- CoIn6Ir(110) surface (Cmmm, orthorhombic): RPBE adsorption energy of H by RPBE -0.38 eV, adsorption energy of S by RPBE -1.00 eV, adsorption energy of H less that of S by RPBE 0.62 eV
- Cd5Te4Se (P3m1): r²SCAN+rVV10 net moment 0.00 μB/atom
- BiCu4Na2O8(101) surface (I4/mmm, tetragonal): RPBE (remark: relaxed again to a volume 8% larger than its try's) adsorption energy of O by RPBE 2.70 eV, adsorption energy of OOH by RPBE 4.07 eV, adsorption energy of O less that of OOH by RPBE -1.38 eV
- O23Se3U3V2 (C2, monoclinic): HSE06 computed band gap 3.64 eV
- NiPdTi6 (Pm-3, cubic), neutral Ni monovacancy, nickel-rich environment: r2SCAN defect formation energy 3.34 eV
- AlPt2Zr(10-16) surface (P63/mmc, hexagonal): r2SCAN work function 3.87 eV
- Ni5O15Sb4 (P-3, trigonal): r2SCAN shear modulus 102 GPa, Young's modulus 261 GPa
- Li2O4W (I41/amd, tetragonal): HSE06 computed least direct gap 5.69 eV, computed band gap with spin-orbit coupling 5.52 eV; vs measured: Li2O4W (R-3): optical gap = 4.1 eV (direct allowed Tauc fit, UV-Vis Kubelka-Munk Tauc plot)
- N2NiO6 (C2/c, monoclinic): r²SCAN+U+rVV10 bulk modulus 22 GPa
- Hf2K2O7Sn (Pnma, orthorhombic): r2SCAN shear modulus 48 GPa, Young's modulus 123 GPa
- NScTi (F-43m, cubic), neutral N monovacancy, nitrogen-rich environment: r2SCAN defect formation energy 5.14 eV
- As2Te3 (P-3c1, trigonal): HSE06 computed band gap 0.69 eV; vs measured: As2Te3 (C2/m): band gap = 1.0 eV (298 K)